Q: What does MACE-MPA-0 (machine-learned potential) give for Pb3SrTa2O9 (P-3m1, #164)?
A: The V/N is 16.3 Å3/atom.

Q: What does r2SCAN+D3(BJ)-ATM give for TiNb3Ga4 (Pmm2, #25)?
A: The electronic density of states near the Fermi level (within about 0.2 eV) is 0.382 states/eV per atom.

Q: What does DFT-PBEsol give for Ag2HfWO6 (R3, #146)?
A: The E_form is -1.91 eV atom⁻¹.

Task: estimate the DFT-HSE06 result for Rb2CaSe2O8 (R-3m, #166).
Answer: V/N 16.0 Å3/atom

Task: estimate the DFT (LDA) result for VMnFeMg (P-43m, #215) (remark: doubtful).
Answer: magnetization M 0.74 μ_B/atom

Task: estimate the DFT-r2SCAN result for InGa3Al2N6 (R3, #146).
Answer: V/N 11.7 Å3/atom

Task: estimate the DFT-PBEsol result for NbMo2O8 (C2/m, #12).
Answer: electronic density of states near the Fermi level (within about 0.4 eV) 0.229 states/eV per atom

Q: What does HLE17 give for MoPt3Co2 (P-6m2, #187)?
A: The electronic density of states near the Fermi level (within about 0.2 eV) is 1.058 states/eV per atom, the spin polarization near the Fermi level is -39.38 % and the maximum site-projected spin moment is 1.937 μ_B.

Task: estimate the DFT-r2SCAN result for TiCu7 (Fm-3m).
Answer: V/N 12.3 Å3/atom

Q: What does vdW-DF-cx give for Cs2LuScSe4 (R-3m, #166)?
A: The electron effective mass is 0.62 m_e.

Task: estimate the DFT-HSE06 result for Mg2Ni3O8 (C2/m).
Answer: calculated electronic band gap 2.59 eV

Q: What does optB86b-vdW give for gupeiite (triiron silicide)?
A: The B_0 is 220 GPa.